DFT results

Formula, Space group, Case, Functional, Remark, Highest zone-center phonon [cm⁻¹]
Zn₂SnSiBi₄, "I4̄, No. 82", -, PET-OMAD-S (machine-learned potential), without LO-TO splitting, 282
TiNi₆Ge, "P4/mmm, No. 123", -, HSE06 hybrid DFT, without LO-TO splitting, 288
Mn₂N (dimanganese nitride), "P6₃/mmc, No. 194", -, HSE06 hybrid DFT, without LO-TO splitting, 637
cubic CsCdCl3, Pm-3m, -, r2SCAN meta-GGA, without LO-TO splitting, 235
CsIn₄I₅, "R3̄m, No. 166", -, PBEsol0, without LO-TO splitting, 96
HfNb₅AlN₇, "I4mm, No. 107", -, MACE-MPA-0 (machine-learned potential), without LO-TO splitting, 575
half-Heusler MgCuSb, -, under biaxial strain of -1.5% in the (001) plane, DFT-LDA, without LO-TO splitting, 232
Rb₃NaAu₂Bi₂, "Pm, No. 6", -, PET-MAD-S 1.6 (machine-learned potential), without LO-TO splitting, 149
Ta₂ZnC, "R3̄m, No. 166", -, DFT (PBEsol), without LO-TO splitting, 695
C₁₀H₂CuF₁₂O₄, "P1̄, No. 2", 1 GPa, rVV10, without LO-TO splitting, 3204
NbWMoSe₆, "P3m1, No. 156", -, GFN1-xTB (tight binding), doubtful: it relaxed to a cell whose proportions differ from the given one's by over 8%; without LO-TO splitting, 298
Cu3ZnAl2, P4/mmm, -, PET-MAD-S 1.6 (machine-learned potential), without LO-TO splitting, 314